Cu (Fm-3m)
functional: vdW-DF-cx
C44: 104.6 GPa
Poisson's ratio (Hill): 0.330
speed of sound (longitudinal, polycrystalline): 5.334 km/s
transverse sound velocity vt of the polycrystalline aggregate: 2.685 km/s
θD from elastic constants: 397.4 K
observed: C44 75 GPa (from elastic measurements), Poisson's ratio 0.33 (fcc, polycrystal), longitudinal speed of sound 5.01 km/s (298 K), transverse speed of sound 2.26 km/s (293 K, isotropic solid), Debye temperature 315 K (fcc, mean value)